crystal  symmetry  case  method  remark  ⁴⁷Ti quadrupolar coupling constant [MHz]
hafnium oxide (HfO2)  Pca21  N_O-Ti_Hf complex, charge 0, spin 1/2, on the O site with 3 Hf at a mean 2.10 Å, about C1 symmetry, nucleus: Ti with 1 N at 1.94 Å and 6 O at 2.03 to 2.28 Å, part of the defect, 1.94 Å from the atom with the most spin  DD-PBE0 on HSE06 geometries  not checked against measurements; this charge is never the stable one; the electron may be partly the host's own; the sign means little, as η is near 1  31.2